First-principles data

DFT (r2SCAN) predicts that Pd2SnAs (P21/c) has a formation energy per atom of -0.4 eV per atom.

DFT (r2SCAN) predicts that Hf2Ni2Cu (P4/mbm) has an absorptive part of the interband relative permittivity at 3 eV of 15 and an absorptive part of the interband relative permittivity at 5 eV of 8.9.